r2SCAN molecular dynamics run on Si2N2O, PKA on the Si sublattice, sinoite structure, axes c < b < a, bonded to 3 N and 1 O, 200-atom cell at 0 K, kicked along [-0.25 0.69 1], 46° from pointing at a bonded neighbour, on a line that passes 0.5 Å from the O atom 3.3 Å ahead, one trajectory after a recoil of 46.9 eV finished: number of vacant N sites left = 0.00, number of vacant O sites left = 1, number of vacant Si sites left = 0.00, number of atoms left out of place (interstitial, shifted or on another element's site) = 1, number of atoms that took a like atom's site = 0.00, final distance of the struck atom from its site = 0.0 Å